reaction Mo(CH2CHCH2)Cp(CO)2* + O* → Mo(CH2CCH2)Cp(CO)2* + OH* on Mo(111)
functional: r²SCAN+rVV10//rev-vdW-DF2
remark: the same calculation in rev-vdW-DF2 missed its lab check
barrier height from the separately adsorbed reactants: 1.17 eV

reaction SiBr* + H* → HBr* + Si* on Si-terminated TaSi2(10-12)
functional: rev-vdW-DF2
remark: this method missed its lab check; the surface itself rearranges; an earlier saddle may be higher
barrier height from the separately adsorbed reactants: 1.75 eV

reaction CH3C(C)CHC(C)CH3* + O* → CH3C(C)CHC(C)CH2* + OH* on the Ru(0001) surface
functional: r²SCAN+rVV10//rev-vdW-DF2
remark: the same calculation in rev-vdW-DF2 missed its lab check; the barrier may be too low, as DFT didn't follow the whole path
barrier height from the separately adsorbed reactants: 1.87 eV

reaction IrCl(CO)3* + O* → IrCl(CO)2* + CO2* on the Ir(111) surface
functional: optB88-vdW//rev-vdW-DF2
remark: the same calculation in rev-vdW-DF2 missed its lab check; the saddle is only one stage's, and another may be higher; DFT didn't follow the whole path
barrier height from the separately adsorbed reactants: 1.19 eV

reaction TiCl* + H* → Ti* + HCl* on Si-terminated C54-TiSi2(111)
functional: rev-vdW-DF2
remark: this method missed its lab check
barrier height from the separately adsorbed reactants: 2.23 eV

step NbCl5* + Si* → NbCl4* + SiCl* on NbSi2(10-12) with Si termination
functional: rev-vdW-DF2
remark: this method missed its lab check; the saddle has no imaginary mode on a rigid slab
barrier height from the separately adsorbed reactants: 1.08 eV

reaction Ni(tmeda)Cl2* + SiI3* → Ni(tmeda)Cl* + SiClI3* on Si-terminated NiSi2(111), tmeda: tetramethylethylenediamine
functional: rev-vdW-DF2
remark: this method missed its lab check; the path may rise further; only an estimate, as no saddle converged
barrier height from the separately adsorbed reactants: 0.77 eV

elementary step Al(CH3CH(CH2)CH3)3Cl* + RuCl(CO)3* → Al(CH3CH(CH2)CH3)2Cl* + Ru(CH3CH(CH2)CH3)Cl(CO)3* on the Al termination of RuAl(100)
functional: optB88-vdW//rev-vdW-DF2
remark: the same calculation in rev-vdW-DF2 missed its lab check; a much lower path may exist
barrier height from the separately adsorbed reactants: 1.84 eV

hydrogen-transfer step H2O* + Me-amd* → OH* + HMe-amd* over Rh(111), HMe-amd: N,N'-dimethylacetamidine, Me-amd: N,N'-dimethylacetamidinate
functional: r²SCAN+rVV10//rev-vdW-DF2
remark: the same calculation in rev-vdW-DF2 missed its lab check; the slab's lower magnetic state isn't used
barrier height from the separately adsorbed reactants: 0.19 eV

the reaction cyclo[C(CHCH2)CHCHCHCH]* + O* → cyclo[C(CHCH)CHCHCHCH]* + OH* on Ni(111)
functional: optB88-vdW//rev-vdW-DF2
remark: the same calculation in rev-vdW-DF2 missed its lab check
barrier height from the separately adsorbed reactants: 1.27 eV

reaction Al(C2H5)3Cl* + Ti(N(CH3)2)2Cl* → Ti(N(CH3)2)2(C2H5)Cl* + Al(C2H5)2Cl* on Al-terminated γ-TiAl(110)
functional: rev-vdW-DF2
remark: this method missed its lab check; DFT didn't follow the whole path
barrier height from the separately adsorbed reactants: 1.20 eV

reaction Pt(MeCp)(CH3)3* + H* → Pt(MeCp)(CH3)2* + CH4* on Si-terminated PtSi(011) (axes b < a < c)
functional: rev-vdW-DF2
remark: this method missed its lab check
barrier height from the separately adsorbed reactants: 1.07 eV

the reaction HCl* + O* → OH* + Cl* on Al/Sc-terminated Al3Sc(111)
functional: RPBE//rev-vdW-DF2
barrier height from the separately adsorbed reactants: 0.16 eV

surface reaction MoO2Br2(ads) + SiH3(ads) → MoO2Br(ads) + SiH3Br(ads) on Si-terminated Mo3Si(110)
functional: r²SCAN+rVV10//rev-vdW-DF2
remark: the same calculation in rev-vdW-DF2 missed its lab check; close to its periodic image, so may depend on the cell's size; a lower path, on which other bonds change too, may exist
barrier height from the separately adsorbed reactants: 0.89 eV

reaction CCHCHC* + O* → CCHCC* + OH* on the Co(0001) surface
functional: rev-vdW-DF2
remark: this method missed its lab check
barrier height from the separately adsorbed reactants: 1.83 eV

reaction NiCl* + H* → Ni* + HCl* on Ni-terminated δ-Ni2Si(100) (axes b < a < c)
functional: r²SCAN+rVV10//rev-vdW-DF2
remark: the same calculation in rev-vdW-DF2 missed its lab check; the saddle is mainly another motion than the bond's breaking
barrier height from the separately adsorbed reactants: 1.47 eV